First-principles data

At the PBEsol+DMFT level, FePtCu2 (space group P4mm, tetragonal) (at the lattice parameters of FeNiCu2) shows a largest screened d-shell local moment in the paramagnetic phase of 2.053 μ_B and a largest equal-time local magnetic moment of any d shell of 2.475 μ_B.
At the PBEsol level, Au3Cu (space group Pm-3m) (-3% uniaxial strain along [111]) (remark: without LO-TO splitting) shows a highest phonon wavenumber at q = 0 (without LO–TO splitting) of 176 1/cm.
At the SevenNet-0+D3(BJ) (machine-learned potential) level, ordered AgAlSe0.5S1.5 (space group C2, monoclinic) shows a bulk modulus B of 59 GPa.
At the PBEsol level, CuAl2-type AgIn2 ((001)-plane biaxial strain: -3%, cell clamped out of plane) shows a min. optical phonon freq. at Γ (imag. as negative) of 55.83 1/cm.